Simulation summary

## low-density amorphous structure of InGaZnO4 at 5.53 grams per cubic centimetre, O atom (bonded to 3 Ga; 2.78 Å from the defect) at an O vacancy (charge 0; the missing O was bonded to 1 Ga and 3 Zn; nearest metals Zn at 1.7 Å, Ga at 1.8 Å, Zn at 2.2 Å, Zn at 3.3 Å and Zn at 3.5 Å)
LAK on r2SCAN geometries results
remark: such values missed their lab check; a learned potential made the glass
quadrupole coupling C_Q of ¹⁷O: 4.26 MHz